{"compound": "SnGaSrH", "space_group": "P3m1", "method": "r2SCAN", "calculated minimum vertical gap between the valence and conduction bands [eV]": 0.92}
{"compound": "Ac2HAsO2", "space_group": "Imm2", "method": "r2SCAN", "enthalpy of formation [eV atom⁻¹]": -2.46}
{"compound": "IrPSe", "space_group": "R3", "method": "HSE06+D3", "net magnetic moment μ [μB/atom]": 0.00}
{"compound": "WCuBa₂O₆", "space_group": "I4/m", "method": "PBE", "highest magnetic moment on any atom [Bohr magnetons]": 0.59, "saturation magnetisation μ_0M_s [T]": 0.08, "Fermi-level spin polarization magnitude [%]": 27, "ferromagnetic stabilization energy relative to the lowest competing magnetic order [meV per magnetic atom]": 0.0}
{"compound": "gadolinium hydroxide", "space_group": "P2₁", "system": "compare: structure", "method": "PBEsol against the same structure", "E − E_ref (PBEsol, ref: lower-energy structure in the trial report) [meV per atom]": 26}
{"compound": "rocksalt thallium iodide", "method": "r2SCAN", "ρ_calc [g/cm3]": 6.28, "formation energy with respect to competing phases [meV per atom]": -321, "cohesive energy of the solid [eV atom⁻¹]": 2.43, "experimental value": "TlI (Cmcm): cohesive energy = 2.1 eV per atom; TlI (yellow rhombic, Cmcm): density = 7.1 g/cm³"}
{"compound": "Be₃(AsO₄)₂·2H₂O", "space_group": "C2/c", "method": "r2SCAN+rVV10", "ρ_calc [g/cm3]": 3.10, "formation energy with respect to competing phases [meV per atom]": -11, "cohesive energy of the solid [eV atom⁻¹]": 4.74}
{"compound": "WNiB", "space_group": "Pnma", "method": "PBE", "net magnetic moment μ [μB/atom]": 0.00}
{"compound": "InIBr", "space_group": "C2/c", "method": "r2SCAN+rVV10", "volume per atom [A^3/atom]": 38.3}
{"compound": "IrRu₂Ta₃B₃", "space_group": "Pmma", "method": "PBE", "ρ_calc [g/cm3]": 14.42, "formation energy with respect to competing phases [meV per atom]": 72, "cohesive energy of the solid [eV atom⁻¹]": 7.71, "electronic DOS g(EF) [per eV per atom]": 0.67}
{"compound": "Fe₃Mn₃BP₂", "space_group": "P6̄2m", "method": "PBE", "volume per atom [A^3/atom]": 10.7}
{"compound": "lithium gallate", "space_group": "Pna2₁", "method": "HSE06", "calculated minimum vertical gap between the valence and conduction bands [eV]": 5.09, "ρ_calc [g/cm3]": 4.18, "formation energy with respect to competing phases [meV per atom]": -100, "experimental value": "band gap = 5.2 eV, density = 4.187 g/cm³ (orthorhombic, point group mm2, single crystal)"}
{"compound": "rhombohedral Ni3Se2", "space_group": "R32", "method": "PBE", "bulk modulus K [GPa]": 105}
{"compound": "Mn₄ZrY", "space_group": "F4̄3m", "method": "r2SCAN", "volume per atom [A^3/atom]": 18.1}
{"compound": "Ti₂BiKO₆", "space_group": "Amm2", "method": "r2SCAN", "net magnetic moment μ [μB/atom]": 0.00}
{"compound": "TlAsTe2", "space_group": "P-3m1", "method": "r2SCAN+rVV10", "ρ_calc [g/cm3]": 7.28, "formation energy with respect to competing phases [meV per atom]": 30, "cohesive energy of the solid [eV atom⁻¹]": 2.72, "electronic DOS g(EF) [per eV per atom]": 0.02}
{"compound": "β-LiAsSe₂", "method": "r2SCAN+D4", "ρ_calc [g/cm3]": 4.51, "formation energy with respect to competing phases [meV per atom]": -18}
{"compound": "NH4SF3", "space_group": "P-1", "method": "r2SCAN+D4", "volume per atom [A^3/atom]": 9.5}
{"compound": "SnO2", "space_group": "Imm2", "method": "an optimally tuned hybrid (PBE-based, with a spin-orbit correction)", "calculated direct–fundamental bandgap difference (optimally tuned hybrid functional) [eV]": 0.00}
{"compound": "Sn₂Ag₃Y₃Se₈", "space_group": "R3̄m", "system": "compare: mixture", "method": "PBEsol against the same mixture", "formation energy with respect to competing phases (PBEsol) [meV per atom]": 60}
{"compound": "Mn₂O₄H", "space_group": "P2₁", "method": "a test of r2SCAN+U+rVV10's magnetic order (no splitting calculated)", "average altermagnetic splitting ⟨ΔE⟩ from HSE06 [eV]": 0.000}
{"compound": "NiCs₂O₂", "space_group": "Immm", "system": "non-spin-polarized", "method": "r2SCAN+rVV10", "shear elastic modulus [GPa]": 29.8, "modulus of elasticity [GPa]": 77.5}
{"compound": "Sn₂CdNa₆", "space_group": "P6̄2m", "method": "r2SCAN", "volume per atom [A^3/atom]": 27.7}
{"compound": "Gd2Au2In", "space_group": "P4/mbm", "method": "r2SCAN", "bulk modulus K [GPa]": 85}
{"compound": "NbLi₂KO₄", "space_group": "Ama2", "method": "r2SCAN", "high-frequency dielectric constant ε∞ (r2SCAN)": 2.85}
{"compound": "Ag₅Li₇S₆", "space_group": "P1", "method": "HSE06", "calculated Eg [eV]": 2.70}
{"compound": "ZnTlBr₃", "space_group": "Pm3̄m", "method": "r2SCAN+rVV10", "net magnetic moment μ [μB/atom]": 0.00}
{"compound": "Sr₂H₂S₃O₁₂", "space_group": "P1̄", "method": "r2SCAN+rVV10", "calculated Eg [eV]": 5.88}
{"compound": "orthorhombic perovskite lanthanum gallate", "method": "r2SCAN", "ρ_calc [g/cm3]": 7.21, "formation energy with respect to competing phases [meV per atom]": -16, "cohesive energy of the solid [eV atom⁻¹]": 6.02, "experimental value": "density = 7.208 g/cm³ (perovskite, from unit-cell volume)"}
{"compound": "VO2F", "space_group": "P21/c", "method": "r2SCAN+rVV10", "ε(0)": 11.9}
{"compound": "FeKP", "space_group": "P6₃/mmc", "method": "r2SCAN", "highest magnetic moment on any atom [Bohr magnetons]": 2.98, "saturation magnetisation μ_0M_s [T]": 0.00, "ferromagnetic stabilization energy relative to the lowest competing magnetic order [meV per magnetic atom]": -218}
{"compound": "YCoSn", "space_group": "Pnma", "method": "PBEsol", "volume per atom [A^3/atom]": 19.5}